GGA-PBEsol gives the (10-10) surface of Sc3FeGa3Sn2 in P-62m (6.0 Å film) an E_surf of 1.1 J/m^2.
r²SCAN+rVV10 predicts that a (101) slab of tetragonal MoRh5Ga4 in No. 123 (11.3 Å film) has a vacuum work function of 4.1 eV.